Computed values

Task: estimate the r²SCAN+rVV10 result for the reaction Mo(NtBu)2(NMe2)2 → Mo(NtBu)(NMe2)2* + NtBu* (Mo(NtBu)2(NMe2)2 = bis(tert-butylimido)bis(dimethylamido)molybdenum) at a full inhibitor layer of 3-hexyne (bound by hexyne → C6H9* + ½ H2; 3.3 per nm²), less one molecule per cell, on bare Mo(110) (1.54 nm² cell) (remark: not checked against measurements; a higher saddle may lie on the way; from a constrained structure, not a true saddle; the inhibitors move aside, over an unknown barrier).
Answer: apparent activation energy relative to the separated reactants 2.01 eV, activation energy Ea referenced to the adsorbed state 2.94 eV and ETS(inhibited) − ETS(uninhibited), each at its best site 6.83 eV

Task: estimate the LAK on r²SCAN geometries result for a Zn atom (bonded to 4 O at 1.82 to 2.04 Å) in low-density a-InGaZnO4 (ρ = 4.75 g/cm³) (non-defective cell, melt-quench realization 5) (remark: such values missed their lab check; a learned potential made the glass).
Answer: nuclear quadrupole coupling constant C_Q of ⁶⁷Zn -29.3 MHz

Q: What does r²SCAN give for P on Al's site in α-Al2O3 [R-3c] (charge -2)?
A: The QTAIM charge of a single O atom 4.7 Å away from the defect centre is -1.67 e.

Task: estimate the B2GP-PLYP-D3(BJ)//ωB97X-D3(BJ) result for the loss of H⁻ from CoH2Cl on gas-phase electron attachment to leave neutral CoHCl (remark: not checked against measurements; a ground state's spin is unsure; a species has a lower, rearranged form).
Answer: 0 K thermochemical threshold energy 0.36 eV

Q: What does rev-vdW-DF2 give for Cu in place of one Rh atom 0.8 Å below the Si-terminated MnP-type RhSi(011) surface (axes b < a < c) (remark: this method missed its lab check on pure metals)?
A: The substitution energy E_sub (Cu on the Rh site, elemental solid reference states) is 1.15 eV and the solute segregation energy (zero at the corresponding site 3.3 Å deep, negative where this site is more stable) is -0.31 eV.

Task: estimate the r²SCAN result for an O atom (bonded to 3 In; 3.22 Å from the defect) at interstitial H (charge -1; as a hydroxyl; nearest metals In at 2.5 Å, In at 2.7 Å, Zn at 2.7 Å, In at 2.8 Å and Ga at 3.0 Å) in amorphous In-Ga-Zn oxide (In:Ga:Zn = 2:1:1) (remark: not checked against measurements; a learned potential made the glass; metals trap two of the electrons, and in HSE06 such forms are almost never as stable as charge +1; includes a lasting rearrangement of the glass; without the cell's charged background, about 0.2 eV higher per unit of positive charge; with the core hole its sign may differ).
Answer: initial-state contribution to the O 1s binding energy shift from the average over O atoms in the defect-free film -0.04 eV and initial-state O 1s core-level shift (CLS) from the same atom's binding energy in the pristine structure -0.07 eV

Q: What does DD-r²SCAN give for a selenium-for-oxygen substitution (Se_O) in baddeleyite-type hafnium dioxide (3-fold Hf-coordinated O site, mean distance 2.08 Å, total magnetic moment 0 μB for q = +6 and 1 μB for q = +5, metastable configuration for q = +5) (remark: it has rearranged away from the named sites; one charge is never the lowest (negative U); an unsure charge correction)?
A: The (5+/6+) level relative to the valence band maximum is 2.22 eV and the (5+/6+) level's depth below the conduction band minimum is 4.36 eV.

Q: What does r²SCAN give for an O atom (neighbours Zn at 1.93 Å (which has 4 O), Zn at 2.01 Å (4 O), In at 2.19 Å (6 O), In at 2.34 Å (6 O); 2.45 Å from the defect) at interstitial H (charge 0; as H on metal; nearest metals Zn at 1.7 Å, Zn at 2.4 Å, In at 2.8 Å, In at 3.1 Å and Zn at 3.2 Å) in amorphous indium zinc oxide with an atomic In:Zn ratio of 2:1 (remark: a learned potential made the glass; the structure isn't a minimum in HSE06; this form is never the stable one in HSE06)?
A: The site-projected s spin magnetisation (PAW sphere) is 0.004 electrons and the on-site p spin magnetisation within the PAW radius is 0.070 electrons.

Task: estimate the dielectric-dependent range-separated hybrid r²SCAN result for isolated yttrium adatom on an unsupported 2H-WS2 monolayer (remark: such values missed their lab check).
Answer: (+/2+) level relative to the valence band maximum 0.73 eV, (+/2+) level's depth below the conduction band minimum 2.20 eV and ε(+2/+1) vs. vacuum -5.70 eV

Q: What does HSE give for a titanium-site vacancy (V_Ti) in rutile titanium(IV) oxide (charge -3, spin 1/2, about C1 symmetry, nucleus: O with 2 Ti at 1.98 to 1.99 Å, with the most spin) (remark: this charge is never the stable one)?
A: The spin-up minus spin-down p occupation in the atom's PAW sphere is 0.696 electrons.

Q: What does HSE06 on r²SCAN geometries give for an O atom (bonded to 1 In and 3 Zn at 2.02 to 2.11 Å) in amorphous mixed oxide of indium, gallium and zinc in the atomic proportions 1:1:4 (non-defective cell, melt-quench realization 1) (remark: such values missed their lab check; a learned potential made the glass)?
A: The ¹⁷O QCC (C_Q) is -3.59 MHz.

Task: estimate the r²SCAN-D4//ωB97X-D3(BJ) result for gaseous n-C3F7OCF=CF2 (name: perfluoro(propyl vinyl ether)) (remark: not checked against measurements).
Answer: anion VDE 2.22 eV